* h-boron nitride, carbon-on-nitrogen substitution next to a magnesium-on-boron substitution, q = 0, C1, experimental lattice constants: DFT-PBEsol mean distance from C to 2 B neighbours (for the defect's C) 1.476 Å